Computed values

DFT-r2SCAN predicts that the recoil ejection of Cl from the surface of initially bare α-Al2O3(0001), then modified (added HCl: 0.7 per nm²) (outermost Cl coordinated to 1 Al of the surface, kicked straight out along the normal, lateral cell area 1.37 nm², 0 K) (remark: not checked against measurements) has an unrelaxed binding energy of Cl (cost of removal as a neutral atom, all atoms fixed) of 5.57 eV.

RPBE on r2SCAN geometries predicts that the recoil ejection of H2O from the surface of OH-bearing amorphous SiO2 in reconstructed form, with HF added at 4.1 per nm² (outward-normal kick to the whole H2O, not covalently bound to the surface, H topmost, 1.45 nm² surface cell at 0 K) (remark: not checked against measurements; a learned potential made the glass) has a neutral H2O removal energy at frozen geometry of 0.55 eV.

PBEsol on r2SCAN geometries predicts that the recoil ejection of H from the surface of surface obtained by adding 0.8 HBr units per nm² to clean Si(100) with p(2×2) dimer buckling (H recoil perpendicular to and away from the surface, site 0.63 Å below the outermost atom, 1 H–Si surface bond, cell area 1.18 nm², 0 K) (remark: the same calculation in r2SCAN missed its lab check on differences between elements' cohesive energies) has an unrelaxed binding energy of H (cost of removal as a neutral atom, all atoms fixed) of 3.47 eV.

DFT-r2SCAN predicts that the recoil ejection of Mo from the surface of bare Mo(100) (kick 25° from the outward normal at a random open azimuth to the Mo atom, which has 9 Mo-Mo bonds to the surface and is outermost, 0.79 nm² cell at 0 K) (remark: this method missed its lab check on differences between elements' cohesive energies) has an unrelaxed binding energy of Mo (cost of removal as a neutral atom, all atoms fixed) of 6.38 eV.

HSE06 on r2SCAN geometries gives the recoil ejection of As from the surface of bare In0.5Ga0.5As(110) slab (kick 25° from the outward normal at a random open azimuth to the As atom, which has 2 As-In and 1 As-Ga bonds to the surface and is outermost, 1.46 nm² cell at 0 K) (remark: not checked against measurements) an unrelaxed binding energy of As (cost of removal as a neutral atom, all atoms fixed) of 5.16 eV.

RPBE on r2SCAN geometries predicts that the recoil ejection of HfCl2 from the surface of reconstructed bare monoclinic HfO2(001) with O then replaced by 2 Cl at 2.8 per nm² (HfCl2 kicked as a unit along the outward surface normal, shared ligands included, bound by 3 Hf-O and 2 Cl-Hf bonds, Hf 2.27 Å below the topmost atom, 1.06 nm² supercell, T = 0 K) (remark: not checked against measurements) has a neutral HfCl2 removal energy at frozen geometry of 12.82 eV.

RPBE on r2SCAN geometries predicts that the recoil ejection of O from the surface of initially clean Al(111) surface with O at a coverage of 4.8 × 10¹⁴ cm⁻² (momentum imparted along the outward normal to O lying 0.01 Å below the uppermost atom and held to the surface by 3 O-Al bonds, 0.83 nm² surface cell at 0 K) (remark: the same calculation in r2SCAN missed its lab check on differences between elements' cohesive energies; may be of another electronic state than r2SCAN's) has an unrelaxed binding energy of O (cost of removal as a neutral atom, all atoms fixed) of 7.21 eV.

RPBE on r2SCAN geometries gives the recoil ejection of Cl from the surface of initially clean Cu(110) surface with Cl at a coverage of 5.6 × 10¹⁴ cm⁻² (primary knock-on atom Cl in the topmost position, 2 Cl–Cu bonds to the slab, directed along the normal toward vacuum, 0.72 nm² cell, 0 K) (remark: the same calculation in r2SCAN missed its lab check on differences between elements' cohesive energies) an unrelaxed binding energy of Cl (cost of removal as a neutral atom, all atoms fixed) of 3.11 eV.

r2SCAN+rVV10 on r2SCAN geometries gives the recoil ejection of NH3 from the surface of GaN(0001) surface with NH2 on 75 % of the outermost Ga atoms and NH3 on the remaining 25 % (whole NH3 group kicked along the outward surface normal, 1 N–Ga bond to the surface, group's N atom 0.55 Å below the topmost atom, 1.05 nm² cell, 0 K) (remark: not checked against measurements) a neutral NH3 removal energy at frozen geometry of 2.57 eV.

DFT-r2SCAN predicts that the recoil ejection of F from the surface of surface obtained by adding 3.1 HF units per nm² to clean Ge(100) with p(2×2) dimer buckling (outermost F coordinated to 1 Ge of the surface, kicked straight out along the normal, lateral cell area 1.28 nm², 0 K) (remark: this method missed its lab check on differences between elements' cohesive energies) has an unrelaxed binding energy of F (cost of removal as a neutral atom, all atoms fixed) of 4.82 eV.

DFT-r2SCAN predicts that the recoil ejection of F from the surface of fluorinated bixbyite In2O3(111), with 3.4 bridging F per nm² (kick along the outward normal to the F atom, which has 3 F-In bonds to the surface and lies 0.32 Å below the highest atom, 1.78 nm² cell at 0 K) (remark: not checked against measurements) has an unrelaxed binding energy of F (cost of removal as a neutral atom, all atoms fixed) of 5.76 eV.

r2SCAN+rVV10 on r2SCAN geometries predicts that the recoil ejection of InBr from the surface of a-InGaZnO4 with OH (reconstructed), OH → Br at 6.9 nm⁻² (kick along the outward surface normal applied to InBr as a unit, 3 In-O and 2 In-Br surface bonds, In 1.83 Å beneath the topmost atom, 1.16 nm² supercell, T = 0 K) (remark: not checked against measurements; a learned potential made the glass) has a neutral InBr removal energy at frozen geometry of 7.03 eV.

DFT-r2SCAN predicts that the recoil ejection of W from the surface of initially clean W(110) surface with H at a coverage of 3.5 × 10¹⁴ cm⁻² (W pushed directly away from the surface along its normal, 10 W-W and 1 W-H bonds holding it, 1.06 Å beneath the uppermost atom, 0.85 nm² cell at 0 K) (remark: this method missed its lab check on differences between elements' cohesive energies; the free atom's calculated spin isn't the real one's) has an unrelaxed binding energy of W (cost of removal as a neutral atom, all atoms fixed) of 10.06 eV.

r2SCAN+rVV10 on r2SCAN geometries predicts that the recoil ejection of S from the surface of monolayer of MoS2, then modified (S replaced by 2 O: 2.9 per nm²) (momentum imparted along the outward normal to S lying 2.17 Å below the uppermost atom and held to the surface by 4 S-Mo bonds, 1.40 nm² surface cell at 0 K) (remark: not checked against measurements) has an unrelaxed binding energy of S (cost of removal as a neutral atom, all atoms fixed) of 6.00 eV.

RPBE on r2SCAN geometries gives the recoil ejection of GeCl from the surface of Si0.5Ge0.5(100)-(2×1), with one Cl on each dimer atom (kick 50° from the outward normal at a random open azimuth to the group GeCl as a whole, which has 2 Ge-Ge and 1 Ge-Si bonds to the surface and whose Ge lies 2.05 Å below the highest atom, 1.22 nm² cell at 0 K) (remark: not checked against measurements) a neutral GeCl removal energy at frozen geometry of 4.05 eV.

RPBE on r2SCAN geometries predicts that the recoil ejection of F from the surface of fluorinated rutile SnO2(110), with 4.7 terminal F and 4.7 bridging F per nm² (outermost F coordinated to 1 Sn of the surface, kicked straight out along the normal, lateral cell area 1.29 nm², 0 K) (remark: not checked against measurements; not converged with the k-mesh) has an unrelaxed binding energy of F (cost of removal as a neutral atom, all atoms fixed) of 3.83 eV.

PBEsol on r2SCAN geometries gives the recoil ejection of SiF(NH2) from the surface of non-crystalline Si3N4 with NH2 and NH, rearranged, then with added HF at an areal density of 3.4 nm⁻² (recoil group: whole SiF(NH2), direction: outward normal, Si-N bonds to surface: 2, depth of group's Si below highest atom: 2.02 Å, cell: 1.16 nm², temperature: 0 K) (remark: not checked against measurements; a learned potential made the glass) a neutral SiF(NH2) removal energy at frozen geometry of 8.62 eV.

r2SCAN+rVV10 on r2SCAN geometries gives the recoil ejection of Nb from the surface of bare NbN(100) slab (momentum imparted along the outward normal to Nb lying 0.35 Å below the uppermost atom and held to the surface by 5 Nb-N bonds, 0.78 nm² surface cell at 0 K) (remark: not checked against measurements) an unrelaxed binding energy of Nb (cost of removal as a neutral atom, all atoms fixed) of 9.27 eV.

r2SCAN+rVV10 on r2SCAN geometries gives the recoil ejection of ZnCl from the surface of wurtzite-phase ZnO (10-10), bare prior to replacing O with 2 Cl (1.5 per square nanometre) (outward-normal kick to the whole ZnCl group incl. shared ligands, 2 Zn-O, 1 Zn-Cl and 2 Cl-Zn bonds to the surface, Zn 2.85 Å below the highest atom, 1.34 nm² cell, 0 K) (remark: not checked against measurements) a neutral ZnCl removal energy at frozen geometry of 7.51 eV.

r2SCAN+rVV10 on r2SCAN geometries gives the recoil ejection of O from the surface of initially bare cubic TaN(100), then modified (added O: 1.3 per nm²) (outermost O coordinated to 1 Ta of the surface, kicked straight out along the normal, lateral cell area 0.77 nm², 0 K) (remark: not checked against measurements) an unrelaxed binding energy of O (cost of removal as a neutral atom, all atoms fixed) of 8.82 eV.

PBEsol on r2SCAN geometries gives the recoil ejection of N from the surface of AlN(10-10) terminated by one OH per surface Al atom and one H per surface N atom (momentum imparted along the outward normal to N lying 3.08 Å below the uppermost atom and held to the surface by 4 N-Al bonds, 0.93 nm² surface cell at 0 K) (remark: not checked against measurements) an unrelaxed binding energy of N (cost of removal as a neutral atom, all atoms fixed) of 11.78 eV.

DFT-r2SCAN predicts that the recoil ejection of MgF4 from the surface of initially bare MgO(100), then modified (O replaced by 2 F: 5.7 per nm²) (kick along the outward normal to the group MgF4 as a whole with ligands that it shared with its neighbours, which has 1 Mg-O and 8 F-Mg bonds to the surface and whose Mg lies 0.16 Å below the highest atom, 1.41 nm² cell at 0 K) (remark: not checked against measurements) has a neutral MgF4 removal energy at frozen geometry of 17.68 eV.

PBEsol on r2SCAN geometries predicts that the recoil ejection of Pd from the surface of bare Pd(111) surface (outward normal recoil of the highest atom, an Pd with 9 Pd-Pd surface bonds, cell area 0.79 nm², 0 K) (remark: the same calculation in r2SCAN missed its lab check on differences between elements' cohesive energies) has an unrelaxed binding energy of Pd (cost of removal as a neutral atom, all atoms fixed) of 5.69 eV.